DFT results

| Compound | Space group | Case | Functional | Result |
|---|---|---|---|---|
| tetragonal CsRbCu4F12 | I-4m2 | (110) face | r2SCAN+rVV10 | E_surf 0.63 J/m2 |
| tetragonal TiCr2In | P4_2/mmc | non-spin-polarized | DFT-r2SCAN | volume per atom 15.1 A^3/atom |